DFT results

| crystal | system | functional | remark | energy relative to the monoclinic film [meV per formula unit] |
|---|---|---|---|---|
| tetragonal (P42/nmc) ZrO2 with Sr on 6.25% of the cation sites and compensating vacancies on 3.12% of the O sites | clamped to the polar phase's (111) plane at +2% biaxial strain, in its own lowest orientation, one quasi-random Zr30Sr2O62 cell | HSE06 on r2SCAN+rVV10 geometries | the same calculation in r2SCAN+rVV10 missed its lab check | -19.8 |